## BaLaCoS₄ (space group I4mm)
r²SCAN results
formation energy: -1.7 eV per atom

## Nb6PdPt (space group Pm-3)
HSE06 results
remark: doubtful: it includes the strain energy of another functional's geometry
formation energy: -0.4 eV per atom

## TiPtSi (space group P-62m)
LDA results
formation energy: -1.0 eV per atom

## RbCN (space group Pmmn)
PET-OMat-S (machine-learned potential) results
formation energy: -0.3 eV per atom
expt.: RbCN (Fm-3m): formation enthalpy = -117 kJ/mol (298.15 K)

## Y₄Zr (space group I4/m)
r²SCAN results
formation energy: 0.1 eV per atom

## IrCu₃ (space group P6₃/mmc)
GGA-PBEsol results
formation energy: 0.2 eV per atom

## Y₂PdRh (space group P4/mmm)
PET-OMAD-S (machine-learned potential) results
formation energy: -0.8 eV per atom

## AlCu₃ (space group P4/mmm)
RPA@r²SCAN results
formation energy: -0.2 eV per atom
expt.: AlCu3 (phase not stated): formation enthalpy = -16.8 kcal/mol, or -0.182 eV/atom (298 K)